Simulation summary

the gas-phase dissociative electron attachment e⁻ + ZnCl(NMe2) → ZnCl⁻ + NMe2 was studied in r2SCAN-D4//ωB97X-D3(BJ) (remark: not checked against measurements), where its 0 K thermochemical threshold energy equals 0.56 eV.
Within CCSD(T)//ωB97X-D3(BJ), the gas-phase dissociative electron attachment e⁻ + InH2Me → InHMe⁻ + H (remark: not checked against measurements) is found to have a 0 K thermochemical threshold energy of 1.70 eV.
Within CCSD(T)//ωB97X-D3(BJ), the dissociative attachment process e + Nb(O)H₂ → O⁻ + NbH₂ in the gas phase (remark: not checked against measurements; some of this molecule's thresholds have a large triples correction) is found to have a 0 K thermochemical threshold energy of 6.56 eV.
the dissociative attachment process e + SiFCl → Cl⁻ + SiF in the gas phase was studied in PBE0-D3(BJ)//ωB97X-D3(BJ) (remark: not checked against measurements), where its 0 K thermochemical threshold energy equals 1.08 eV.
the process SO(g) + e⁻ → S(g) + O⁺(g) + 2e⁻ was studied in B2GP-PLYP-D3(BJ)//ωB97X-D3(BJ) (remark: not checked against measurements), where its 0 K thermochemical threshold energy equals 18.93 eV.
the gas-phase ion-pair formation e⁻ + SiCl4(NHMe2) → SiCl4⁻ + HNMe2⁺ + e⁻ was studied in r2SCAN-D4//ωB97X-D3(BJ) (remark: not checked against measurements), where its 0 K thermochemical threshold energy equals 7.25 eV.
Within B2GP-PLYP-D3(BJ)//ωB97X-D3(BJ), TeO₂⁻ formation through loss of neutral OH in DEA to gaseous TeO₂(OH) (remark: not checked against measurements) is found to have a 0 K thermochemical threshold energy of -0.83 eV.
the gas-phase dissociative electron attachment e⁻ + LaCl3(NHMe2) → LaCl3⁻ + HNMe2 was studied in r2SCAN-D4//ωB97X-D3(BJ) (remark: not checked against measurements), where its 0 K thermochemical threshold energy equals -0.10 eV.